DFT-r2SCAN gives C6H16I2N2Pd [C2/c, no. 15] (2 GPa) (remark: doubtful) a harmonic mean of the directional hole effective masses of 1.825 mₑ.
r²SCAN+D3(BJ) predicts that γ-GaSe (under uniaxial strain of +1% in the [11-20] direction) has a harmonic mean of the directional hole effective masses of 0.307 mₑ, an energy relative to the unstrained structure of 0.674 meV atom⁻¹ and an applied uniaxial stress (σ > 0 for tension) of 0.935 GPa. Measurements on GaSe (phase not stated) find a hole mass of 0.5 m_e (density-of-states, approximate value, p-type, Hall constant).
rMGGAC gives cubic CaSiO3 perovskite (under uniaxial strain of -4.5% in the [001] direction) (remark: doubtful) a harmonic mean of the directional hole effective masses of 0.933 mₑ.
TASK gives Al7Sb5As2 [R3m, no. 160] a harmonic mean of the directional hole effective masses of 0.300 mₑ.
DFT-PBEsol gives magnesium copper iodide (MgCu2I4) [I-42m, no. 121] a harmonic mean of the directional hole effective masses of 0.685 mₑ, a G_Hill of 9.95 GPa, a polycrystalline Young's modulus (Hill) of 25.83 GPa, an elastic stiffness constant C11 of 31.55 GPa and an elastic stiffness constant C12 of 20.06 GPa.
DFT-r2SCAN predicts that cesium beryllium arsenide (CsBe4As3) [P4/mmm, no. 123] (under uniaxial strain of +3% in the [001] direction) has a harmonic mean of the directional hole effective masses of 0.285 mₑ, an energy relative to the unstrained structure of 3.645 meV atom⁻¹ and an applied uniaxial stress (σ > 0 for tension) of 2.084 GPa.
MGGAC predicts that rubidium mercury aluminum telluride (RbHg2AlTe4) [I222, no. 23] has a harmonic mean of the directional hole effective masses of 1.033 mₑ.
PBEsol+D3(BJ) predicts that anorpiment (As2S3) [P-1, no. 2] (0.5 GPa) (remark: doubtful: it relaxed to a cell whose proportions differ from the given one's by over 8%) has a harmonic mean of the directional hole effective masses of 0.919 mₑ.
DFT-r2SCAN gives La2Sn2O7 pyrochlore (under uniaxial strain of -3% in the [001] direction) a harmonic mean of the directional hole effective masses of 0.967 mₑ, an energy relative to the unstrained structure of 8.159 meV atom⁻¹ and an applied uniaxial stress (σ > 0 for tension) of -6.138 GPa.
DFT-r2SCAN predicts that cesium rubidium oxide (CsRbO2) [C2, no. 5] (C2 configuration, 62% heteroatomic pairs) has a harmonic mean of the directional hole effective masses of 4.942 mₑ and an energy relative to the C2/c ordering of 1.149 meV atom⁻¹.
LAK predicts that alpha-SnS [Pnma, no. 62] (-1.6% biaxial strain parallel to (001)) has a harmonic mean of the directional hole effective masses of 0.728 mₑ. When unstrained SnS (orthorhombic, Pnma) is measured, the hole mass is 0.95 m_e (density-of-states).
SOGGA11 gives ZnHg2S2Se [Cmc2_1, no. 36] a harmonic mean of the directional hole effective masses of 0.357 mₑ.